Q: What does rev-vdW-DF2 give for a 5-atom Pd cluster on Si(111), with one CH3 on each top Si atom (lowest form found, unreacted with the surface) (remark: the same calculation in r2SCAN+rVV10 missed its lab check; may include a change of the surface itself; a much lower form may have been missed; rests on an intact structure that is metastable against reacting with the surface)?
A: The fragmentation energy, N → 3 + 2 atoms, both fragments adsorbed is 2.46 eV.

Q: What does r2SCAN+rVV10 give for a 5-atom W cluster on bare TiC(100) (lowest form found, unreacted with the surface) (remark: this method missed its lab check; rests on an intact structure that is metastable against reacting with the surface)?
A: The fragmentation energy, N → 3 + 2 atoms, both fragments adsorbed is 3.84 eV.

Q: What does rev-vdW-DF2 give for a supported Ta_5 cluster on a single layer of WS2 (most stable configuration found, no reaction with the surface) (remark: the same calculation in r2SCAN+rVV10 missed its lab check; a much lower form may have been missed; rests on an intact structure that is metastable against reacting with the surface)?
A: The fragmentation energy, N → 3 + 2 atoms, both fragments adsorbed is 5.45 eV.

Task: estimate the rev-vdW-DF2 result for a supported Ta_5 cluster on a single layer of MoS2 (most stable configuration found, no reaction with the surface) (remark: the same calculation in r2SCAN+rVV10 missed its lab check; a much lower form may have been missed; rests on an intact structure that is metastable against reacting with the surface).
Answer: fragmentation energy, N → 3 + 2 atoms, both fragments adsorbed 4.81 eV

Task: estimate the PBEsol result for a supported cluster of 5 rhodium atoms on bare β-Mo2N(001) (most stable configuration found, no reaction with the surface) (remark: the same calculation in r2SCAN+rVV10 missed its lab check; rests on an intact structure that is metastable against reacting with the surface).
Answer: fragmentation energy, N → 3 + 2 atoms, both fragments adsorbed 1.27 eV